DFT results

[AMSET (on HSE06's bands)] CsZnInAs2 (C2/m): photodiode electron mobility μ_n = 57.8 cm2/V·s, μ_p in the photodiode = 26.3 cm2/V·s
[AMSET (on HSE06's bands)] Tl4Ge8S3 (P-3m1), wavelength: 850, thickness: 1500, diameter: 20, bias: 2, gap: HSE06, bands: hse06: photodiode electron mobility μ_n = 420.9 cm2/V·s, μ_p in the photodiode = 117.1 cm2/V·s
[AMSET (on r2SCAN's bands)] MgTa2N4 (Cmcm): photodiode electron mobility μ_n = 109.3 cm2/V·s, μ_p in the photodiode = 197.4 cm2/V·s
[AMSET (on r2SCAN's bands)] KNaIn2O4 (R-3m), wavelength: 248, thickness: 2000, diameter: 50, bias: 3, gap: HSE06, bands: semilocal, hole mobility: 1 (remark: with an input set by hand): photodiode electron mobility μ_n = 127.2 cm2/V·s